We ran r2SCAN+rVV10 on the reaction Ru(EtCp)2 → C14H17Ru* + H* (by C-H scission; Ru(EtCp)2 = bis(ethylcyclopentadienyl)ruthenium) at a full inhibitor layer of 1,3-dimethylimidazol-2-ylidene (bound by IMe → C5H7N2* + ½ H2; 3.4 per nm²), less one molecule per cell, on clean copper (111) surface (1.48 nm² cell) (remark: an unconfirmed saddle) and found that its net Bader charge of the reacting Cu atom at the TS is 0.16 e, its net Bader charge of the reacting C atom at the TS is -0.17 e and its net Bader charge of the reacting H atom at the TS is -0.11 e.
We ran r2SCAN+rVV10 on a free-standing (101) slab of tetragonal (P42/nmc) Hf0.5Zr0.5O2 with 8 cation layers (indexed on a 3.6 × 3.6 × 5.2 Å cell, Hf and Zr in alternate planes, with 4 × (O replaced by 2 F) on each face per 45 Å² cell) (remark: not checked against measurements; the film left that phase as it relaxed, and what it became depends on the search) and found that its avg. bond length (cation layer no. 7 from the higher-vacuum-level surface) is 2.132 Å and its avg. bond length (cation layer no. 8 from the higher-vacuum-level surface) is 2.088 Å.
We ran r²SCAN on a Ga atom (bonded to 5 O; 3.29 Å from the defect) at an O vacancy holding one H (charge +1; as H on metal; the missing O was bonded to 2 Ga and 2 Zn; nearest metals Ga at 1.9 Å, Zn at 2.0 Å, Zn at 2.3 Å, Ga at 2.4 Å and Ga at 3.2 Å) in amorphous Ga-Zn oxide (Ga:Zn = 5:1) (remark: such values missed their lab check; a learned potential made the glass) and found that its ⁷¹Ga C_Q is -19.3 MHz and its EFG asymmetry parameter η is 0.35.
We ran HSE06 ΔSCF on r2SCAN geometries on an O atom (neighbours Ga at 1.85 Å (which has 4 O), In at 2.08 Å (3 O), In at 2.26 Å (6 O); 3.91 Å from the defect) at an O vacancy holding one H (charge -1; as H on metal; the missing O was bonded to 1 In and 3 Zn; nearest metals Zn at 1.7 Å, Zn at 1.9 Å, Zn at 2.6 Å, In at 3.1 Å and Ga at 3.3 Å) in amorphous InGaZnO4 (a-InGaZnO4) (remark: not checked against measurements; a learned potential made the glass; metals trap two of the electrons, and in HSE06 such forms are almost never as stable as charge +1; without the cell's charged background, about 0.2 eV higher per unit of positive charge) and found that its ΔBE(O 1s) relative to the O mean in the defect-free film is -1.03 eV.
We ran rev-vdW-DF2 on SiHCl adsorbed on the Mo(321) surface and found that its minimum bond length from adsorbed-species silicon to surface molybdenum is 2.52 Å, its minimum bond length from adsorbed-species hydrogen to surface molybdenum is 1.87 Å, its r(Si–H) within the adsorbate is 1.70 Å and its r(Si–Cl) within the adsorbate is 2.14 Å.
We ran r2SCAN+rVV10 on a gain peak (mostly the Si-H stretch of SiH bonded to three Si) in the infrared difference spectrum (after less before, reacting groups only, field normal to the surface, 20 cm-1 line width) of the step BH3(g) → BH2* + H* (at neighbouring atoms of two dimers in one row (bare Si and bare Ge)) on bare Si(001) slab with the (2×1) reconstruction (2.4 nm² cell) (remark: not checked against measurements; this method's intensities are noisy on Si and Ge, and weak ones by twofold or more; the product may have lower forms) and found that its increase in infrared intensity per cell (equivalent single line of the same height) is 10 km/mol.
We ran B2GP-PLYP-D3(BJ)//ωB97X-D3(BJ) on the gas-phase ion-pair formation e⁻ + SH(NEt2) → S(NEt2)⁺ + H⁻ + e⁻ (remark: not checked against measurements) and found that its thermochemical threshold at 0 K is 9.69 eV.
We ran HSE06 + one-dimensional multiphonon theory on Ru_Ge in Ge (net spin 0 μB at charge 0 and 1 μB at charge -1) (remark: the carrier changes its orbital on the way; such values missed their lab check badly, and real capture can be far faster) and found that its direct NMP electron capture cross section, 300 K, charge state 0 is 2.3e-15 cm², its direct NMP electron capture cross section, 150 K, charge state 0 is 3.1e-15 cm², its direct NMP electron capture cross section, 450 K, charge state 0 is 1.8e-15 cm², its nonradiative electron capture coefficient at room temperature, direct multiphonon emission, for a center initially in charge state 0 is 5.9e-08 cm³/s and its apparent activation energy for thermally activated electron capture, from σn(T) near 300 K, capture at charge 0 is -0.01 eV.
When the reaction TiCpCl3* → Ti(cyclo[CCHCHCHCH])Cl3* + H* on Si-terminated TiSi(210) (axes b < c < a) is calculated with harmonic transition-state theory on RPBE//rev-vdW-DF2 (remark: a bond is so stretched that an adsorbate may be little more than its pieces; the barrier may be too low, as DFT didn't follow the whole path), the log10 of the reverse rate constant in s⁻¹ at 300 °C, per site at unit coverages is 5.5.
We ran r2SCAN ΔSCF on a Hf atom (bonded to 7 O at 2.05 to 2.81 Å and 1 N at 2.82 Å; bonded to the added O; 2.8 Å into the amorphous HfO2 from the electrode's outer plane) at interstitial O (1.7 Å into the amorphous HfO2 from the electrode's outer plane) in a stack of TiN(001)/a-HfO2/TiN(001) MIM structure (remark: atoms' shifts narrowly missed their lab check; one small model of the interface; the stack has a lower, rebuilt form; includes a wider rearrangement of the stack; atoms move off their sites; without the defect, a final state screened by an electron from the metal, up to 1 eV under the poorly screened one; a final state screened by an electron from the metal, up to 1 eV under the poorly screened one; the frozen core made Hf's shifts 21% too large in test molecules) and found that its XPS binding-energy shift of Hf 4f from the same atom's defect-free value is 1.04 eV.
When the reaction NH3(g) → NH2* + H* (dissociative adsorption) at neighbouring atoms of two dimers in one row (bare Ge and bare Ge) on unpassivated, adsorbate-free Si(001) surface, 2×1 (2.36 nm² cell) is calculated with transition-state theory on HSE06-D3(BJ)//r2SCAN+rVV10 (remark: r2SCAN+rVV10 missed its lab check on barriers; a state with two lone dangling bonds may have a lower, spin-polarized form; the adsorbed state is at another site), the log₁₀ of the first-order rate constant for reaction from the adsorbed state, in s⁻¹, at 400 °C is 0.4, the log₁₀ of the first-order rate constant for reaction from the adsorbed state, in s⁻¹, at 600 °C is 3.2, the log₁₀ of the first-order rate constant for reaction from the adsorbed state, in s⁻¹, at 800 °C is 5.0 and the log₁₀ of the first-order rate constant for reaction from the adsorbed state, in s⁻¹, at 1000 °C is 6.2.
We ran GGA-PBEsol on the perovskite compound SrTiO3 ((110) film clamped to the lattice of SrMoO3, space group P1, pseudocubic axes a ≤ b, single domain at 0 K and fixed strain) (remark: the same calculation in r2SCAN+rVV10 missed its lab check; the cell is polar, so this may be a frozen ferroelectric's response; omits the quantum motion that keeps real SrTiO3 non-polar) and found that its orientationally averaged static dielectric constant is 119, its static εr perpendicular to the film surface is 121, its static dielectric tensor component εaa is 128, its static κ along the b axis is 117 and its c-axis static dielectric constant is 112.
When a C atom (in C2H7OSi; bonded to 3 H and Si; one of 2 alike) of the adsorbed product of the step O-SiMe2(NMe2)* + H2O → O-SiMe2(OH)* + HNMe2 (earlier: SiMe2(NMe2)2 binds at O-H and loses NMe2 as HNMe2) on HfO2(-111) (monoclinic, hydroxylated, 2.3 terminal OH nm⁻² + 2.3 bridging OH nm⁻²) (coverage 0.76 per nm²) is calculated with HSE06 ΔSCF on r2SCAN+rVV10 geometries (remark: its lab check passed, but had no case like this; the product may have lower forms), the BE(C 1s) relative to E_vac of the surface prior to adsorption (single-line experimental calibration) is 289.35 eV.
We ran GGA-PBEsol on a two-dimensional α-type In2Se3 monolayer (at +1% biaxial strain, in a form with sixfold metals and the middle anion moved along a lattice vector, on the polar form's lattice) (remark: not checked against measurements) and found that its total energy referenced to the polar state is 26.67 meV per 5-atom cell.
When atomic Ni adsorbed on Ni/Si-terminated NiSi(111) is calculated with RPBE//rev-vdW-DF2 (remark: the same calculation in rev-vdW-DF2 missed its lab check), the formation energy with solid elemental Ni as reference is -0.59 eV.
When F at a vacancy trap on the Mo sublattice of cubic Mo3Al in Pm-3n is calculated with r2SCAN+rVV10 on rescaled r2SCAN geometries (remark: not checked against measurements), the log10 of the vacancy concentration per host atom required to trap 50% of the F at 100 °C is -44.3, the log10 of the vacancy concentration per host atom required to trap 50% of the F at 400 °C is -24.9 and the log10 of the vacancy concentration per host atom required to trap 50% of the F at 800 °C is -15.9.